{"formula": "orthorhombic ZrSn₂S₄", "sg": "Pbam", "case": "scheme: MBD-FI, parts: chains", "xc": "HSE06+MBD-FI (on r2SCAN+rVV10's structures)", "HSE06+MBD-FI chain binding energy [meV/Å]": 246}